Computed values

We ran HSE06@PBE on a sheet of Hf2ZrS4Se2 (+3.2% uniaxial strain along a shortest lattice vector) and found that its calculated band gap is 2.04 eV. We ran r²SCAN on BiSb (bismuth antimonide) (R3m, #160) (remark: doubtful: so small a gap may close between the k-points) and found that its calculated band gap is 0.05 eV. When MgRh4O8 (R3m, #160) is calculated with GGA-PBEsol, the calculated band gap is 0.00 eV. We ran GLLB-SC on LiZnF3 (Cmcm, #63) (pressure: 8 GPa) and found that its calculated band gap is 8.08 eV.